In3Cr2Br9 in P3m1, trigonal was studied in r²SCAN+U+rVV10, where its mean energy of the filled bromine 4p states measured from the valence band edge equals -2.37 eV.